Simulation summary

Compound, Symmetry, Theory, Calculated band gap [eV]
Al2SeSCl2, #6, DFT (LDA), 3.33